Calculated properties

Task: estimate the optB88-vdW result for substitutional P on the N site (P$_\text{N}$) in inverse perovskite InNSc$_{3}$ (substitution level 1/8).
Answer: density of states within about 0.4 eV of the Fermi level 0.491 states/eV per atom

Task: estimate the DFT (r2SCAN) result for a neutral vacant Sc site (Va$_\text{Sc}$) in AsSc$_{2}$Te (P6$_{3}$/mmc) (32 atoms/cell) (remark: doubtful: the average over energy may be far from the value at the Fermi level itself, and can even change the other way).
Answer: density of states within about 0.4 eV of the Fermi level 0.403 states/eV per atom